{"formula": "Ir(PF₃)₂ on the mixed aluminum/iridium-terminated IrAl (110) surface", "xc": "rev-vdW-DF2", "shortest adsorbate-to-substrate Ir–Al bond distance [angstrom]": 2.44, "shortest iridium-iridium bond from adsorbate to surface [angstrom]": 2.82, "intra-adsorbate Ir–P bond length [angstrom]": 2.20, "intra-adsorbate F–P bond length [angstrom]": 1.58}